{"formula": "ScTi2In", "sg": "Cmcm, #63", "xc": "r2SCAN", "slope of ln(magnetic moment) vs. ln(volume)": 0.40, "bulk modulus [GPa]": 86.0}
{"formula": "Mg3ZrAu4", "sg": "P4/mmm, #123", "xc": "r2SCAN", "slope of ln(magnetic moment) vs. ln(volume)": 0.08, "bulk modulus [GPa]": 100}